First-principles data

- HfPtSe2Te2 (P3m1): rev-vdW-DF2 average DOS within approximately ±0.2 eV of the Fermi level 0.145 states/eV per atom
- Ge2Ga2Te5 (P-3m1), +3% isotropic strain within the (0001) plane: rev-vdW-DF2 (remark: doubtful) average DOS within approximately ±0.2 eV of the Fermi level 0.415 states/eV per atom, total energy per atom referenced to zero strain 9.864 meV/atom
- δ′-niobium mononitride (P63/mmc): DFT (LDA) average DOS within approximately ±0.2 eV of the Fermi level 0.204 states/eV per atom, avg. Fermi velocity vF 4.732 10⁵ m/s
- Mn2Pd (P-3m1): DFT-PBEsol (remark: doubtful) average DOS within approximately ±0.2 eV of the Fermi level 1.163 states/eV per atom, avg. Fermi velocity vF 3.165 10⁵ m/s
- SrBaPb2S6 (I-42m), P = 2 GPa: DFT-PBEsol (remark: doubtful) average DOS within approximately ±0.2 eV of the Fermi level 0.086 states/eV per atom
- ZnZr2NiIn (Cmmm), P = 10 GPa: DFT (LDA) average DOS within approximately ±0.2 eV of the Fermi level 0.555 states/eV per atom
- TaMoN (P3m1): TPSS average DOS within approximately ±0.2 eV of the Fermi level 0.634 states/eV per atom, avg. Fermi velocity vF 5.515 10⁵ m/s
- AuCu3-type lanthanum tristannide: TPSS average DOS within approximately ±0.2 eV of the Fermi level 0.591 states/eV per atom
- GeCSi6 (R3), -1% isotropic strain within the (0001) plane: GFN1-xTB (tight binding) average DOS within approximately ±0.2 eV of the Fermi level 0.223 states/eV per atom, total energy per atom referenced to zero strain 1.466 meV/atom, average in-plane stress (σxx + σyy)/2 (tensile > 0) -1.343 GPa
- Fe2CoCu (P2/m), +2.4% isotropic strain within the (001) plane: DFT-PBE average DOS within approximately ±0.2 eV of the Fermi level 0.920 states/eV per atom, avg. Fermi velocity vF 2.851 10⁵ m/s, spin polarization near the Fermi level -60.45 %, maximum local spin moment 2.607 μB, total energy per atom referenced to zero strain 12.77 meV/atom, average in-plane stress (σxx + σyy)/2 (tensile > 0) 7.040 GPa
- Sr2TiNbO6 (P4/mmm): rVV10 average DOS within approximately ±0.2 eV of the Fermi level 0.205 states/eV per atom
- PtAgCuAl (Pmmm): DFT-r2SCAN average DOS within approximately ±0.2 eV of the Fermi level 0.339 states/eV per atom, avg. Fermi velocity vF 7.813 10⁵ m/s
- Ta2VC3 (P-3m1), uniaxial strain ∥ [0001]: -2.4%: DFT-r2SCAN average DOS within approximately ±0.2 eV of the Fermi level 0.394 states/eV per atom
- Cu3FeSi4 (R3), at 7.5 GPa: DFT (LDA) average DOS within approximately ±0.2 eV of the Fermi level 0.418 states/eV per atom
- ZrNbN2 (P-6m2), uniaxial strain ∥ [11-20]: +1.2%: DFT (LDA) average DOS within approximately ±0.2 eV of the Fermi level 0.403 states/eV per atom, avg. Fermi velocity vF 4.140 10⁵ m/s
- Fe2PdNi (P4/mmm): vdW-DF-C09 average DOS within approximately ±0.2 eV of the Fermi level 0.607 states/eV per atom, spin polarization near the Fermi level -48.04 %, maximum local spin moment 2.774 μB